PBEsol predicts that LiTiPdGa (space group F$\bar{4}$3m, no. 216) has an elastic constant C44 of 112.6 GPa, a Poisson's ratio (Hill average) of 0.275, a longitudinal speed of sound in a polycrystal of 5.667 km/s, a transverse speed of sound in a polycrystal of 3.158 km/s and an elastic Debye temperature of 435.6 K.
PBEsol gives In$_{7}$P$_{2}$As$_{2}$Sb$_{3}$ (space group I$\bar{4}$m2, no. 119) an elastic constant C44 of 31.03 GPa, a Poisson's ratio (Hill average) of 0.299, a Vickers hardness (empirical estimate) of 3.633 GPa, a longitudinal speed of sound in a polycrystal of 3.917 km/s, a transverse speed of sound in a polycrystal of 2.098 km/s and an elastic Debye temperature of 224.6 K.
SevenNet-0 (machine-learned potential) predicts that TiPt2Cu (space group I4/mmm) has an elastic constant C44 of 61.19 GPa, a Poisson's ratio (Hill average) of 0.398, a longitudinal speed of sound in a polycrystal of 4.229 km/s, a transverse speed of sound in a polycrystal of 1.738 km/s and an elastic Debye temperature of 239.3 K.
PET-OMat-S (machine-learned potential) gives TiTaCoAl$_{5}$ (space group P4/mmm, no. 123) (remark: not the ground state) an elastic constant C44 of 75.66 GPa, a Poisson's ratio (Hill average) of 0.281, a longitudinal speed of sound in a polycrystal of 5.819 km/s, a transverse speed of sound in a polycrystal of 3.209 km/s and an elastic Debye temperature of 427.8 K.